rutile GeO2 (P4_2/mnm), As_Ge-As_Ge pair, charge +1, spin 1/2, about C2v symmetry, nucleus: As with 6 O at 1.81 to 1.87 Å, part of the defect, 2.95 Å from the atom with the most spin; PBEsol on HSE06 geometries (remark: this charge is never the stable one); quadrupole coupling eQVzz/h of ⁷⁵As 34.4 MHz; net spin on the atom (in its Voronoi cell) 0.023 electrons
wurtzite AlN, Hf_Al-Li_Al pair, charge +1, spin 1, about Cs symmetry, nucleus: Hf with 5 N at 1.99 to 2.82 Å, part of the defect, 4.43 Å from the atom with the most spin; r²SCAN on HSE06 geometries; net spin on the atom (in its Voronoi cell) 0.004 electrons
O-site-doped In2O3 (Ia-3) with [H]/([H] + [O]) = 1.04% (4.8×10²⁰ cm⁻³), periodically repeated neutral dopants, lattice constants fixed at the undoped r2SCAN values, no SOC; r2SCAN (remark: not checked against measurements); Fermi level above the conduction band edge 0.770 eV
bare Ag(111), band of the rock of CH3 bonded to N (the highest in wavenumber of 3 such; one mode per cell) at the reacting site after the step SiMe3(NMe2) → SiMe3* + NMe2*, 1.2 nm² cell; r²SCAN+rVV10 (remark: such values missed their lab check in r2SCAN+rVV10; the product may have lower forms); harmonic wavenumber 1206 cm-1; harmonic wavenumber with D in place of H 1049 cm-1
Os (P6_3/mmc), unsupported (0001) film with a thickness of 0.65 nm, made, 3-atomic-layer slab, ordered O adsorption on the top side at a coverage of 7.7 × 10¹⁴ atoms/cm², conduction along [11-20] at 300 K; PBEsol on rescaled r²SCAN geometries (remark: not checked against measurements); ballistic conductance per width 7.96 G₀/nm; ballistic conductance per cross-sectional area 0.955 ×10¹⁵ S/m²; ratio to the bulk's ballistic conductance per area 0.804; ratio to the bulk's conductivity (at the same constant relaxation time) 0.460; ratio to the clean film's ballistic conductance (along the same crystal direction) 0.634
hydroxylated monoclinic HfO2(001), with 7.6 bridging OH per nm², C atom (bonded to 3 H and C) of intact adsorbed EtSH, coverage 0.95 per nm²; r²SCAN on r²SCAN+rVV10 geometries; Bader charge of C (ground state) 0.08 e; Bader charge of C (with the core hole, counting its charge) -1.07 e; adsorbate's gain of Bader electrons with the core hole (which overstates the charge transfer) 0.10
a-InGaZnO (In:Ga:Zn = 1:3:6), Zn atom (bonded to 4 O; 3.73 Å from the defect) at an O vacancy (charge +2; the missing O was bonded to 1 Ga and 3 Zn; nearest metals Zn at 2.0 Å, Zn at 2.5 Å, Zn at 2.8 Å, Zn at 2.8 Å and Ga at 3.0 Å); r2SCAN (remark: such values missed their lab check; a learned potential made the glass; includes a lasting rearrangement of the glass); quadrupole coupling C_Q of ⁶⁷Zn -20.7 MHz; field-gradient asymmetry η 0.83
ZrB2 (P6/mmm), Ag diffusion by exchange with a vacancy, substitutional on the Zr site, paired with V_Zr; r2SCAN; Bader charge of Ag (at the transition state) 0.01 e; magnetic moment of Ag (at the transition state) 0 μB; relaxation volume (at the transition state) 3.3 Å³; shortest Ag-B distance (at the transition state) 2.33 Å; shortest Ag-Zr distance (at the transition state) 2.71 Å